1. Lu2FeCoC2 (Pmmm): GGA-PBEsol lowest zone-centre optic mode frequency (negative when imaginary) 100.1 cm^-1
2. zinc-blende InSb (F-43m), +2% biaxial strain in the (001) plane: GGA-PBEsol (remark: doubtful: differences from other cells or methods may come from unequal k-meshes, smearings or other settings) lowest zone-centre optic mode frequency (negative when imaginary) 168.4 cm^-1
3. WS2, 2D form, ΔL/L0 = +2% along the in-plane direction orthogonal to a shortest lattice vector, other dimensions clamped: GFN1-xTB (tight binding) lowest zone-centre optic mode frequency (negative when imaginary) 301.8 cm^-1
4. ordered W0.5Mo0.5S2, 2D form, biaxially strained in plane by +1%: GGA-PBEsol lowest zone-centre optic mode frequency (negative when imaginary) 141.3 cm^-1
5. PdAl2 (Fm-3m): GGA-PBE lowest zone-centre optic mode frequency (negative when imaginary) 231.6 cm^-1
6. ordered Si0.5Ge0.5 (P-3m1), -1.5% uniaxial deformation along [0001]: GGA-PBEsol lowest zone-centre optic mode frequency (negative when imaginary) 58.30 cm^-1
7. NbMoCSi (P3m1): GGA-PBEsol lowest zone-centre optic mode frequency (negative when imaginary) 175.3 cm^-1
8. ordered CdSe0.5Te0.5 (P-4m2), -2.4% (001) biaxial strain: GGA-PBEsol lowest zone-centre optic mode frequency (negative when imaginary) 29.86 cm^-1
9. Al3P2As (P3m1), +1% uniaxial strain along [0001]: GGA-PBE lowest zone-centre optic mode frequency (negative when imaginary) 54.01 cm^-1, ⟨ε∞⟩ 8.615
10. HfSSe (C2/m), sheared by +2.25% between the [010] and [001] axes: r2SCAN+rVV10 lowest zone-centre optic mode frequency (negative when imaginary) 56.26 cm^-1
11. ordered Mg0.5Cd0.25Zn0.25O (P3m1), pressurized to 1.5 GPa: LDA lowest zone-centre optic mode frequency (negative when imaginary) 53.89 cm^-1
12. ordered Sr0.5Ca0.5NbO3 (P4/mmm): GGA-PBEsol lowest zone-centre optic mode frequency (negative when imaginary) -86.65 cm^-1
13. wurtzite CdSe, +3% strain along [0001], no Poisson relaxation: Stillinger-Weber (force field) lowest zone-centre optic mode frequency (negative when imaginary) 72.50 cm^-1
14. high quartz (SiO2), +1% uniaxial deformation along [0001]: CHGNet 0.3.0 (machine-learned potential) lowest zone-centre optic mode frequency (negative when imaginary) 14.49 cm^-1
15. ScCl3 (R-3), +4.5% (0001) biaxial strain: PET-OMat-S+D3(BJ) (machine-learned potential) lowest zone-centre optic mode frequency (negative when imaginary) 71.75 cm^-1
16. HfCr2N3 (I4/mmm): MACE-MPA-0 (machine-learned potential) lowest zone-centre optic mode frequency (negative when imaginary) 83.14 cm^-1